First-principles data

| compound | space group | case | theory | median free path of the heat carriers [nm] | median speed of heat-carrying phonons [km/s] | median lifetime of the phonons responsible for heat conduction [ps] |
|---|---|---|---|---|---|---|
| MnF3 | C2/c | 600 K | r2SCAN+U | 3.7 | 2.5 | 1.4 |
| Ba5SrTe6 | C2/m | at 600 K | r2SCAN+rVV10 | 15 | 1.6 | 8.2 |
| K2LiTiAs2 | Ibam | 300 K | r2SCAN+rVV10 | 24 | 2.2 | 10 |
| Zn4TeSe3 | P-43m | 300 K | r2SCAN+rVV10 | 170 | 2.2 | 64 |
| Cd2OS | I-42d | at 300 K | r2SCAN | 39 | 1.7 | 22 |
| MnGa2TeO8 | Cmmm | at 300 K | r2SCAN+U | 63 | 4.1 | 12 |
| WPt2 | Immm | at 300 K | r2SCAN | 23 | 1.7 | 15 |
| Ba3OSe2 | C2/c | 300 K | r2SCAN+rVV10 | 12 | 1.6 | 5.9 |
| baddeleyite-type TiO2 | P21/c | 300 K | r2SCAN | 12 | 4.0 | 2.7 |
| Ca3Al2P4 | C2/c | 300 K | r2SCAN | 24 | 3.6 | 6.1 |
| AgCoPdO4 | Imma | 600 K | r2SCAN+U | 7.5 | 2.5 | 3.4 |
| CaSnTeO6 | P312 | 600 K | r2SCAN | 18 | 3.0 | 5.6 |
| CsYSe4 | P4/nbm | 300 K | r2SCAN+rVV10 | 23 | 2.0 | 11 |
| K3Ba2US6 | C2/m | 300 K | r2SCAN+rVV10 | 23 | 2.0 | 11 |
| CdSnAsP | I212121 | 600 K | r2SCAN+rVV10 | 130 | 2.2 | 56 |
| CsTmS2 | R-3m | 600 K | r2SCAN+rVV10 | 13 | 2.0 | 5.8 |
| Zn2SnO4 | P4122 | 300 K | r2SCAN | 170 | 3.3 | 42 |
| Ho3GaO6 | Cmc21 | 600 K | r2SCAN | 29 | 2.7 | 9.2 |
| Na14Mn2O9 | P-3 | 300 K | r2SCAN+U | 41 | 3.5 | 8.8 |
| olivine-type CaMnGeO4 | - | 300 K | r2SCAN+U | 45 | 3.1 | 12 |
| monoclinic CuF2 | P21/c | 300 K | r2SCAN | 10 | 2.5 | 3.9 |
| Ca2(AsO4)Cl | Pbcm | 300 K | r2SCAN | 8.1 | 2.6 | 3.2 |
| In3GaP4 | P-43m | at 300 K | r2SCAN | 540 | 2.4 | 200 |
| HoBi2O4Br | P4/mmm | 300 K | r2SCAN | 38 | 2.1 | 18 |
| NiFeO3 | R3 | at 300 K | r2SCAN+U | 47 | 3.8 | 11 |
| YCrWO6 | Pna21 | 600 K | r2SCAN+U | 28 | 3.3 | 7.2 |
| Ca2MgPtO6 | P21/c | 600 K | r2SCAN | 14 | 3.2 | 4.0 |
| PbMgO3 | R3c | 300 K | r2SCAN | 86 | 2.8 | 25 |
| GaCrSe3 | Pnma | at 600 K | r2SCAN | 44 | 1.9 | 22 |
| Pd2ZrO6 | P-31m | 300 K | r2SCAN | 70 | 3.4 | 17 |
| SmSnF7 | P21/c | at 300 K | r2SCAN | 23 | 2.7 | 8.5 |
| Cu2BeGeTe4 | I-4 | 600 K | r2SCAN+rVV10 | 76 | 2.1 | 32 |